Simulation summary

An O atom (bonded to 3 In and 1 Ga at 1.91 to 2.65 Å) in amorphous InGaZnO4 of low density (4.75 g/cm³) (defect-free, quenched sample 2) was studied in LAK on r2SCAN geometries (remark: such values missed their lab check; a learned potential made the glass), where its nuclear quadrupole coupling constant C_Q of ¹⁷O equals 3.99 MHz.